Simulation summary

At the transition-state theory on HSE06-D3(BJ)//r2SCAN+rVV10 level, the reaction O-H* + MoO2Cl2 → O-MoO2Cl* + HCl at a full inhibitor layer of HCOOH (bound by HCOOH + OH* → CHO2* + H2O; 4.5 per nm²), less one molecule per cell, on amorphous Al2O3 with 7.2 OH per nm² (1.11 nm² cell, gas at 10 Pa) (remark: not checked against measurements; an unconfirmed saddle; one patch of a glass that a learned potential made; the slab has a lower form; with estimated vibrations) shows a Arrhenius activation energy of the reaction from the adsorbed state (400 °C) of 1.20 eV, a log10 of the rate constant of the reaction from the adsorbed state in s⁻¹ (400 °C) of 4.3, a log10 of the reverse rate constant in s⁻¹ (400 °C) of 9.4 and a log10 of the reaction probability per collision (400 °C) of -7.0. At the transition-state theory on optB88-vdW//r2SCAN+rVV10 level, the reaction Ru(tmm)(CO)3 → Ru(tmm)(CO)2* + CO* (Ru(tmm)(CO)3 = tricarbonyl(trimethylenemethane)ruthenium) at a full inhibitor layer of ethanol (bound by EtOH → C2H5O* + ½ H2; 6.7 per nm²) on clean TiN (100) facet (1.78 nm² cell, gas at 10 Pa) (remark: not checked against measurements; its electronic state is in doubt; with estimated vibrations) shows a Arrhenius activation energy of the reaction from the adsorbed state (250 °C) of 2.29 eV, a log10 of the rate constant of the reaction from the adsorbed state in s⁻¹ (250 °C) of -10.8 and a log10 of the forward rate per site in s⁻¹, ignoring the reverse reaction (250 °C) of -20.1. According to transition-state theory on ωB97M-V//r2SCAN+rVV10, the reaction O-H* + Hf(OiPr)4 → O-Hf(OiPr)3* + iPrOH (Hf(OiPr)4 = tetraisopropoxohafnium) on amorphous SiO2 surface with an OH density of 4.1 nm⁻² (1.45 nm² cell, gas at 10 Pa) (remark: r2SCAN+rVV10 missed its lab check on sticking probabilities; a lower path may exist; one patch of a glass that a learned potential made; the slab has a lower form) has a Arrhenius activation energy of the reaction from the adsorbed state (250 °C) of 0.35 eV, a log10 of the rate constant of the reaction from the adsorbed state in s⁻¹ (250 °C) of 8.8, a log10 of the reverse rate constant in s⁻¹ (250 °C) of 4.4 and a log10 of the reaction probability per collision (250 °C) of 0.0. At the transition-state theory on optB88-vdW//r2SCAN+rVV10 level, the reaction N-H* + Hf(NMe2)4 → N-Hf(NMe2)3* + HNMe2 (Hf(NMe2)4 = tetrakis(dimethylamido)hafnium) at a full inhibitor layer of HCOOH (bound by HCOOH + NH2* → CHO2* + NH3; 4.3 per nm²), less one molecule per cell, on a-Si3N4 with 4.3 NH2/nm² and 4.3 NH/nm² (1.16 nm² cell, gas at 10 Pa) (remark: not checked against measurements; an unconfirmed saddle; its edge-sharing tetrahedra may be unusually reactive; one patch of a glass that a learned potential made; the slab has a lower form; with estimated vibrations) shows a Arrhenius activation energy of the reaction from the adsorbed state (250 °C) of 0.73 eV, a log10 of the rate constant of the reaction from the adsorbed state in s⁻¹ (250 °C) of 6.1, a log10 of the reverse rate constant in s⁻¹ (250 °C) of 8.1 and a log10 of the reaction probability per collision (250 °C) of -4.9. According to transition-state theory on optB88-vdW//r2SCAN+rVV10, the reaction Hf(OiPr)4 → C12H27HfO4* + H* (by C-H scission; Hf(OiPr)4 = tetraisopropoxohafnium) at a full inhibitor layer of aniline (bound by aniline → C6H6N* + ½ H2; 1.9 per nm²) on clean Ru(0001) (1.57 nm² cell, gas at 10 Pa) (remark: not checked against measurements; an unconfirmed saddle; with estimated vibrations) has a Arrhenius activation energy of the reaction from the adsorbed state (250 °C) of 1.04 eV, a log10 of the rate constant of the reaction from the adsorbed state in s⁻¹ (250 °C) of 3.1, a log10 of the reverse rate constant in s⁻¹ (250 °C) of 8.5 and a log10 of the reaction probability per collision (250 °C) of 0.0. At the transition-state theory on rev-vdW-DF2//r2SCAN+rVV10 level, the reaction HfCp(NMe2)3 → C11H22HfN3* + H* (by C-H scission; HfCp(NMe2)3 = (cyclopentadienyl)tris(dimethylamido)hafnium) at a full inhibitor layer of butanoic acid (bound by nPrCOOH → C4H7O* + O* + ½ H2; 4.0 per nm²) on bare W(110) (1.48 nm² cell, gas at 10 Pa) (remark: not checked against measurements; with estimated vibrations) shows a Arrhenius activation energy of the reaction from the adsorbed state (250 °C) of 0.85 eV, a log10 of the rate constant of the reaction from the adsorbed state in s⁻¹ (250 °C) of 0.0 and a log10 of the reaction probability per collision (250 °C) of -11.8. According to transition-state theory on rev-vdW-DF2//r2SCAN+rVV10, the reaction Hf(NMe2)4 → C8H23HfN4* + H* (by C-H scission; Hf(NMe2)4 = tetrakis(dimethylamido)hafnium) at a full inhibitor layer of butanethiol (bound by BuSH → C4H9S* + H*; 5.1 per nm²) on bare C54 TiSi2(001) surface (1.57 nm² cell, gas at 10 Pa) (remark: not checked against measurements; a higher saddle may lie on the way; an unconfirmed saddle; the slab has a lower form; with estimated vibrations) has a Arrhenius activation energy of the reaction from the adsorbed state (250 °C) of 3.35 eV, a log10 of the rate constant of the reaction from the adsorbed state in s⁻¹ (250 °C) of -24.1 and a log10 of the reaction probability per collision (250 °C) of -39.7. At the transition-state theory on r2SCAN+rVV10 level, the reaction BuSH → C4H9S* + H* (BuSH = butanethiol) on bare Mo(110) (1.12 nm² cell, gas at 10 Pa) (remark: this method missed its lab check on sticking probabilities; with estimated vibrations) shows a Arrhenius activation energy of the reaction from the adsorbed state (250 °C) of 0.13 eV, a log10 of the prefactor of the reaction from the adsorbed state in s⁻¹ (250 °C) of 12.3, a log10 of the rate constant of the reaction from the adsorbed state in s⁻¹ (250 °C) of 11.1, a log10 of the reverse rate constant in s⁻¹ (250 °C) of -5.9 and a log10 of the reaction probability per collision (250 °C) of 0.0. According to transition-state theory on r2SCAN+rVV10, the reaction O-H* + Hf(NMe2)4 → O-Hf(NMe2)3* + HNMe2 (Hf(NMe2)4 = tetrakis(dimethylamido)hafnium) at a full inhibitor layer of pyridine (bound by pyridine + H* → C5H6N*; 1.4 per nm²), less one molecule per cell, on amorphous TiO2 surface with an OH density of 4.1 nm⁻² (1.46 nm² cell, gas at 10 Pa) (remark: not checked against measurements; from a constrained structure, not a true saddle; one patch of a glass that a learned potential made; with estimated vibrations) has a Arrhenius activation energy of the reaction from the adsorbed state (250 °C) of 0.08 eV, a log10 of the prefactor of the reaction from the adsorbed state in s⁻¹ (250 °C) of 13.1, a log10 of the rate constant of the reaction from the adsorbed state in s⁻¹ (250 °C) of 12.3, a log10 of the reverse rate constant in s⁻¹ (250 °C) of 3.1 and a log10 of the reaction probability per collision (250 °C) of 0.0. According to transition-state theory on HSE06-D3(BJ)//r2SCAN+rVV10, the reaction Si-H* + AsH3 → Si-AsH2* + H2 on Si(110), with one H on each top Si atom (1.25 nm² cell, gas at 10 Pa) (remark: r2SCAN+rVV10 missed its lab check on sticking probabilities) has a Arrhenius activation energy of the reaction from the adsorbed state (250 °C) of 2.01 eV, a log10 of the rate constant of the reaction from the adsorbed state in s⁻¹ (250 °C) of -7.8, a log10 of the reverse rate constant in s⁻¹ (250 °C) of -12.8 and a log10 of the reaction probability per collision (250 °C) of -20.5. According to transition-state theory on HSE06-D3(BJ)//r2SCAN+rVV10, the reaction O-H* + MoCl5 → O-MoCl4* + HCl at a full inhibitor layer of acetylacetone (enol) (bound by Hacac + OH* → C5H7O2* + H2O; 2.8 per nm²), less one molecule per cell, on OH-covered Cu2O(100) (5.6 bridging OH per nm²), a model for native Cu oxide (1.43 nm² cell, gas at 10 Pa) (remark: not checked against measurements; an unconfirmed saddle; its electronic state is in doubt; with estimated vibrations) has a Arrhenius activation energy of the reaction from the adsorbed state (400 °C) of 1.17 eV, a log10 of the rate constant of the reaction from the adsorbed state in s⁻¹ (400 °C) of 4.4 and a log10 of the reaction probability per collision (400 °C) of 0.0. According to transition-state theory on rev-vdW-DF2//r2SCAN+rVV10, the reaction C3H7Cl2Si* + H2O → C3H8Cl2Si + OH* at a full inhibitor layer of trichloro(propyl)silane (bound by Si(nPr)Cl3 → SiC3H7Cl2* + Cl*; 2.0 per nm²) on bare Cu(111) (1.48 nm² cell, gas at 10 Pa) (remark: r2SCAN+rVV10 missed its lab check on layers' densities and losses; includes a rearrangement of the surface) has a Arrhenius activation energy of the reaction from the adsorbed state (250 °C) of 1.07 eV and a log10 of the rate constant of the reaction from the adsorbed state in s⁻¹ (250 °C) of 2.4. According to transition-state theory on optB88-vdW//r2SCAN+rVV10, the reaction O-H* + MoOCl4 → O-MoOCl3* + HCl on amorphous Ta2O5 surface with an OH density of 4.7 nm⁻² (1.27 nm² cell, gas at 10 Pa) (remark: r2SCAN+rVV10 missed its lab check on sticking probabilities; a lower path may exist; a proton moves first, over the path's highest saddle; includes a surface proton's move; one patch of a glass that a learned potential made; other bonds change too; the slab has a lower form) has a Arrhenius activation energy of the reaction from the adsorbed state (250 °C) of 0.21 eV and a log10 of the rate constant of the reaction from the adsorbed state in s⁻¹ (250 °C) of 10.6.